Calculated properties

Within DFT-r2SCAN, Sc on Ti's site in rutile TiO2 (P42/mnm) (charge -1) (remark: such values missed their lab check) is found to have an initial-state ΔE$_{B}$(O 1s) w.r.t. perfect crystal (avg. of 4 atoms at r = 2.1 Å from defect center, lower-valued of 2 site types at this r) of -0.23 eV, an O 1s BE(defective) − BE(pristine), initial state only, 2-atom mean for the higher-valued of 2 kinds of site at 2.1 Å from the defect centre of -0.15 eV and a mean initial-state O 1s binding energy shift of 4 atoms at 3.5 Å from the defect centre, relative to the pristine crystal of 0.00 eV.
The Co interstitial adjacent to Zn on a lattice site in c-Si (net magnetization 1 μB (q = 0), 2 μB (q = -1)) was studied in DD-r2SCAN (remark: the spin is unsure; such values missed their lab check), where its photon energy of vertical emission on electron capture at charge 0, if radiative equals 0.67 eV, its Franck-Condon photoionization energy for electron release from charge -1 equals 0.87 eV, its photon energy of vertical emission on hole capture at charge -1, if radiative equals 0.28 eV and its vertical optical ionization energy, hole to the valence band, initial charge state 0 equals 0.48 eV.
Within RPBE//rev-vdW-DF2, an adlayer of OH on Al-terminated NiAl(100) (1.0 nm² cell) (remark: not checked against measurements) is found to have an E$_{form}$ per adsorbate (mean, 14.1 nm⁻², reference states H$_{2}$O(g), H$_{2}$(g)) of -1.13 eV.
interstitial O in a non-crystalline In-Ga-Zn mixed oxide (In:Ga:Zn = 2:1:3 by moles of metal) (at a site where it rests at charge 0 as a peroxide ion, with O bonded to Zn at 1.95 Å, Zn at 2.13 Å, In at 2.24 Å, and O bonded to Zn at 2.02 Å, Ga at 2.16 Å, Zn at 2.47 Å) was studied in DD-PBE0 (remark: a learned potential made the glass; not checked against measurements, and a related check on crystals missed; one site in one model), where its transition level ε(0/2-) measured down from the CBM equals 1.16 eV and its transition level ε(0/2-) measured from the VBM equals 1.84 eV.
A C atom (bonded to 3 H and C; 2.8 Å above the adsorbate-free surface's top heavy atom; one of 2 alike) of intact adsorbed Mo(NtBu)2(NMe2)2 on Ru(0001), with a quarter layer of O in hcp hollows (2×2) (coverage 0.57 per nm²) was studied in r2SCAN on r2SCAN+rVV10 geometries, where its ground-state partial charge on C from Bader analysis equals 0.01 e, its QTAIM charge of C in the presence of the core hole, including the hole's charge equals -1.11 e and its gain in QTAIM electron population of the adsorbate due to the core hole (exaggerates the charge transfer) equals 0.60.
Within LAK ΔSCF on r2SCAN geometries, an O atom (neighbours In at 2.16 Å (which has 4 O), In at 2.18 Å (5 O), In at 2.21 Å (6 O), In at 2.21 Å (6 O); 2.53 Å from the defect) at an O vacancy holding one H (charge -1; as H on metal; the missing O was bonded to 3 In; nearest metals In at 1.7 Å, In at 2.3 Å, In at 2.5 Å, In at 3.0 Å and In at 3.0 Å) in amorphous ternary oxide containing indium and zinc in a mole ratio of 2 to 1 (remark: not checked against measurements; a learned potential made the glass; the structure isn't a minimum in HSE06; it may ionize in a larger cell; metals trap two of the electrons, and in HSE06 such forms are almost never as stable as charge +1; without the cell's charged background, about 0.2 eV higher per unit of positive charge) is found to have an O 1s BE shift vs. mean O BE of the defect-free film of 0.12 eV.
An O atom (bonded to 2 Ga; 3.24 Å from the defect) at an O vacancy holding one H (charge -1; as H on metal; the missing O was bonded to 1 In and 2 Ga; nearest metals Ga at 1.3 Å, Ga at 1.8 Å, In at 2.4 Å, Ga at 3.1 Å and Ga at 3.6 Å) in amorphous ternary oxide containing indium and gallium in a mole ratio of 1 to 5 was studied in HSE06 on r2SCAN geometries (remark: such values missed their lab check; a learned potential made the glass; the structure isn't a minimum in HSE06; it may ionize in a larger cell; metals trap two of the electrons, and in HSE06 such forms are almost never as stable as charge +1), where its ¹⁷O C_Q equals -5.67 MHz.
Within PBE0-D3(BJ)/SMD//B3LYP-D4, the aqueous In–Sb oxidation reaction between Br$_{2}$ and the In(OH)$_{2}$(H$_{2}$O)–SbH$_{2}$ molecular cluster model of InSb (1 M etchant, +3 explicit H2O, multi-step oxidation) (remark: this method missed its lab check; includes the metal's uptake of water; the metal may hold too few waters) is found to have a Gibbs energy of the first intermediate relative to the separated reactants, with the bond whole and no new group other than water on the metal after the oxidant has split, 25 °C of -177.7 kJ/mol, a relative Gibbs free energy of intermediate 2 vs. separated reactants, target bond still intact, no new ligand other than water on the metal after oxidant cleavage, at 25 °C of -191.3 kJ/mol, a Gibbs free energy change from the isolated reactants to transition state 3 (indium–antimony bond scission) at 25 °C of -169.1 kJ/mol and a ΔG(separated reactants → product complex) at 25 °C of -266.1 kJ/mol.
CH$_{3}$C(O)$_{2}$CHC(CH$_{2}$)O(ads) → CH$_{3}$C(O)$_{2}$CHC(CH)O(ads) + H(ads) on the Rh(100) surface was studied in RPBE//rev-vdW-DF2 (remark: not checked against measurements), where its surface reaction energy ΔE, each adsorbate in its own cell equals 0.29 eV.
An N atom (in C4H13HfN2O; bonded to 2 C and Hf; one of 2 alike) of the adsorbed product of the step O-Hf(NMe2)3* + H2O → O-Hf(NMe2)2(OH)* + HNMe2 (earlier: Hf(NMe2)4 binds at O-H and loses NMe2 as HNMe2) on (001)-oriented monoclinic ZrO$_{2}$ after surface hydroxylation (7.5 × 10¹⁴ OH/cm² in bridging sites) (adsorption density 0.93 nm⁻²) was studied in HSE06 ΔSCF on r2SCAN+rVV10 geometries (remark: not checked against measurements; the product may have lower forms), where its N 1s binding energy minus that of N bonded to 2 C and one Hf in Hf(NMe2)4 gas equals -0.62 eV.
Within DFT-r2SCAN, V impurity in NTa (P$\bar{6}$2m, hexagonal) (Δμ$_{i}$ ≤ 0 and vacancy E$_{f}$ ≥ 0 as the only bounds on the rich limits, no limits from other compounds) (remark: this method missed its lab check; may not be converged with the cell's size; this route is in doubt) is found to have an equilibrium activation energy for diffusion by the Ta vacancy mechanism, relative to its most stable site (Ta-rich limit) of 6.72 eV and an equilibrium activation energy Q for diffusion via Ta vacancies in the N-rich limit, measured from its lowest-energy site of 4.02 eV.
A Zn atom (bonded to 4 O; to 5 O without the defect; 3.08 Å from the defect) at an O vacancy holding two H (charge +2; as one H on metal and a hydroxyl; the missing O was bonded to 4 Zn; nearest metals Zn at 1.9 Å, Zn at 1.9 Å, Zn at 2.0 Å, Zn at 2.0 Å and Ga at 3.6 Å) in amorphous indium gallium zinc oxide with an atomic ratio of In:Ga:Zn = 5:1:6 was studied in LAK on r2SCAN geometries (remark: such values missed their lab check; a learned potential made the glass), where its ⁶⁷Zn quadrupolar coupling constant C_Q equals 33.4 MHz.
Within r2SCAN+rVV10, an adsorbed Ag monomer on Cu(111) stretched biaxially by 3% (remark: this method missed its lab check on metal adatoms) is found to have an adatom binding energy relative to the free atom (negative = bound) of -2.684 eV.
Within r2SCAN+rVV10//rev-vdW-DF2, the reaction Ti(N(CH3)2)4* + H* → Ti(N(CH3)2)3* + HN(CH3)2* on Si-terminated C54-TiSi2(111) precovered with 13.2 H per nm² (slab cell with a surface area of 1.82 nm²) (remark: the same calculation in rev-vdW-DF2 missed its lab check on clean surfaces' barriers; the surface itself rearranges; the layer rearranges into a lower form than its reference; the layer has a lower arrangement that the search missed; the search may have missed a lower arrangement of the layer; may include a further rebuilding of the surface) is found to have an activation energy relative to the separately adsorbed reactants of 1.92 eV.
a vacant O site with NH introduced, located close to where amorphous SiO$_{2}$ meets amorphous InGaZnO$_{4}$ in model 2 (in the amorphous InGaZnO$_{4}$, 2.3 Å away from interface 1) was studied in DFT-HSE06 (remark: one site in one model; the passivant doesn't stay bonded at the defect; the defect moves or rebonds away from this site; this method missed its lab check), where its isotropic 14N hyperfine parameter at the most spin-polarized atom in charge state +5 equals 42.3 MHz.
Within HSE06 on r2SCAN geometries, ZnSe (F-43m) with Al on 6.25% of the Zn sites (1.4×10²¹ cm⁻³) (periodic array of neutral dopants, at the undoped r2SCAN lattice, no spin-orbit coupling) (remark: this method missed its lab check) is found to have a Moss–Burstein shift from rigid-band filling of the pure host to the same electron concentration of 1.554 eV, a rigid-band electron optical effective mass of the undoped host at equal carrier density of 0.396 mₑ and an unscreened Drude plasma frequency of the pure host with equivalent rigid-band electron doping of 2.19 eV.
W on Ti's site in tetragonal SrTiO3 (I4/mcm) (net spin 0 μB at charge +2 and 1 μB at charge +1) was studied in HISS (remark: depends on the cell's size; may include a distortion of the host itself; such values missed their lab check), where its Franck-Condon photoionization energy for electron release from charge +1 equals 1.44 eV and its photon energy of vertical emission on hole capture at charge +1, if radiative equals 2.62 eV.
Within DD-PBE0 on HSE06 geometries, N on P's site next to a vacancy of P in zinc-blende InP (F-43m) (charge 0, spin 1/2, about C1 symmetry, nucleus: P with 4 In at 2.54 to 2.64 Å, 2.64 Å from the atom with the most spin, mean of 2 alike) (remark: this charge is never the stable one) is found to have a net spin within the atom's Voronoi cell of 0.067 electrons.
Within optB88-vdW//rev-vdW-DF2, cyclo[CCCH$_{2}$CH$_{2}$CCCHCH]* → cyclo[CCCH$_{2}$CHCCCHCH]* + H* on Ir(100) (remark: the same calculation in rev-vdW-DF2 missed its lab check) is found to have a forward barrier E$_{a}$,fwd, referenced to the adsorbed reactant of 1.01 eV.
Interstitial Pd in HfSiO4 (I41/amd) was studied in DFT-HSE06 (remark: a lower state may be missing; less sure for a partly filled d or f shell; the host's gap may be too narrow; this method missed its lab check), where its transition level ε(1+/0) measured from the VBM equals 3.55 eV, its transition level ε(1+/0) measured down from the CBM equals 3.69 eV, its transition level ε(0/2-) measured from the VBM equals 5.68 eV and its transition level ε(0/2-) measured down from the CBM equals 1.56 eV.
Within DFT-r2SCAN, a Ga atom (bonded to 4 O; 3.14 Å from the defect) at an O vacancy holding one H (charge +1; as H on metal; the missing O was bonded to 2 In and 1 Ga; nearest metals Ga at 1.9 Å, In at 2.7 Å, Ga at 3.0 Å, Ga at 3.2 Å and In at 3.2 Å) in amorphous ternary oxide containing indium and gallium in a mole ratio of 1 to 2 (remark: such values missed their lab check; a learned potential made the glass; the sign means little, as η is near 1) is found to have a ⁷¹Ga C_Q of -13.3 MHz and a quadrupolar asymmetry parameter η$_{Q}$ of 0.94.
Si-H bond oxidation of SiH$_{3}$-H by H$_{2}$O$_{2}$ together with F⁻ in water (1 mol dm⁻³ preassociated etchant, 3 further water molecules treated explicitly, oxidation in more than one elementary step) was studied in ωB97M-V/C-PCM//B3LYP-D4 (remark: this method missed its lab check), where its free energy of the pre-reaction complex with respect to the isolated reactants at 25 °C equals 24.8 kJ/mol, its Gibbs free energy of the first transition state (Si-O bond formation and 2 H transfers) relative to the separated reactants at 25 °C equals 69.8 kJ/mol, its relative Gibbs energy of the intermediate adduct (25 °C, separated reactants taken as zero) equals 69.0 kJ/mol, its ΔG(TS2) vs. separated reactants (O–H formation, Si–H and O–O scission, H transfer, 25 °C) equals 118.1 kJ/mol and its ΔG(separated reactants → product complex) at 25 °C equals -402.3 kJ/mol.
Within r2SCAN on HSE06 geometries, a Bi-for-Y substitution in C-type O$_{3}$Y$_{2}$ (charge -1, spin 1/2, on the Y site with 6 O at a mean 2.28 Å, about C3 symmetry, nucleus: O with 4 Y at 2.25 to 2.31 Å, 3.96 Å from the atom with the most spin, mean of 3 alike) (remark: this charge is never the stable one) is found to have a ¹⁷O quadrupole coupling constant of -0.83 MHz and a net spin within the atom's Voronoi cell of 0.033 electrons.
The reaction O-H* + O-Mg(C5H5)* → (O)2Mg* + CpH (later ligand exchange; following O-H* + MgCp2 → O-Mg(C5H5)* + CpH; the grafted Mg is bonded to two O and one OH of the surface) on hydroxylated m-HfO$_{2}$(001) surface with 7.6 nm⁻² of bridging OH (A$_{cell}$ = 1.06 nm²) was studied in HSE06-D3(BJ)//r2SCAN+rVV10, where its E$_{LUMO}$ of the reacted slab vs. vacuum (any gas-phase product removed) equals -2.12 eV.
Within DFT-HSE06, an O vacancy near the interface of amorphous Al2O3 on bixbyite In2O3(001) (7.2 Å into the bixbyite In2O3 from interface 2, at a site bonded to 4 In) (remark: one site in one model; this method missed its lab check) is found to have an effective correlation energy U (negative for negative-U behavior), charge state +1 of 0.03 eV.
Within DFT-r2SCAN, an O atom (bonded to 1 In and 3 Ga; 2.68 Å from the defect) at an O vacancy (charge 0; the missing O was bonded to 2 Ga; nearest metals Ga at 1.7 Å, Ga at 1.7 Å, Zn at 2.7 Å, Ga at 2.9 Å and Zn at 3.1 Å) in amorphous In-Ga-Zn oxide (In:Ga:Zn = 1:4:1) (remark: not checked against measurements; a learned potential made the glass; with the core hole its sign may differ) is found to have an O 1s BE shift (initial state only) vs. mean O BE of the defect-free film of 0.53 eV and a change in the atom's initial-state O 1s binding energy on introducing the defect of -0.03 eV.
Within PBEsol on HSE06 geometries, a Ge-for-Al substitution adjacent to a Ga-for-Al substitution in wurtzite AlN (charge 0, spin 1/2, about Cs symmetry, nucleus: Al with 4 N at 1.86 to 1.90 Å, 3.16 Å from the atom with the most spin, mean of 2 alike) (remark: this charge is never the stable one; rough, as it's sensitive to the k-mesh; the isotropic part lacks core polarization) is found to have an isotropic hyperfine parameter a for ²⁷Al of 17.1 MHz and a ²⁷Al anisotropic hyperfine constant b (A∥ = a + 2b) of 1.17 MHz.
Within HISS, Li on C's site in C (Fd-3m) (net spin 3 μB at charge 0 and 2 μB at charge -1) (remark: the spin is unsure) is found to have a generalized coordinate change ΔQ, charge states 0/-1 of 0.91 amu^½ Å and a max. atomic displacement, 0/-1 of 0.19 Å.
the protolytic ligand exchange Ir(Me-amd)(CO)$_{2}$ + CH$_{3}$OH → Ir(CH$_{3}$O)(CO)$_{2}$ + HMe-amd in the gas phase (HMe-amd: N,N'-dimethylacetamidine, Me-amd: N,N'-dimethylacetamidinate) was studied in ωB97X-D3(BJ), where its Ir-O distance (new bond, first product) equals 1.88 Å, its Mayer bond order of the new Ir-O bond in the first product equals 0.92, its Hirshfeld stockholder charge on the first product's iridium atom equals 0.15 e, its H-N bond length in the second product (bond formed by the reaction) equals 1.00 Å and its Mayer bond order of the new H-N bond in the second product equals 0.97.
CH$_{3}$CH$_{2}$CCH on the Co/Si-terminated (110) surface of CoSi$_{2}$ was studied in detailed balance with unit sticking on rev-vdW-DF2 (remark: this method missed its lab check on binding energies), where its common logarithm of the desorption rate coefficient k$_{des}$ in s⁻¹ at 200 °C equals -8.7, its common logarithm of the desorption rate coefficient k$_{des}$ in s⁻¹ at 300 °C equals -4.0 and its common logarithm of the desorption rate coefficient k$_{des}$ in s⁻¹ at 400 °C equals -0.7.
GaAs (F-43m) with P replacing 1.56% of the As atoms (3.4×10²⁰ cm⁻³) (periodic charge-neutral doping, pristine r2SCAN lattice constants, SOC not included) was studied in LAK on r2SCAN geometries (remark: not checked against measurements), where its scattering potential of the dopant for conduction electrons (product of cell volume and r.m.s. matrix element, wave vector change 0.96 Å⁻¹, 0.43 eV from the band edge) equals 12 eV Å³.
the reaction OH* → H* + O* on Ru/Si-terminated CsCl-type RuSi(110) precovered with 10.3 O per nm² (slab cell with a surface area of 0.97 nm²) was studied in rev-vdW-DF2 (remark: this method missed its lab check on clean surfaces' barriers; the layer has a lower arrangement that the search missed; the surface itself rearranges; counts from the reactant's rearranged layer; may include a further rebuilding of the surface; the barrier may be too low, as DFT didn't follow the whole path), where its ΔE$_{TS}$ relative to the clean surface (gas-phase reference for both) equals -0.42 eV.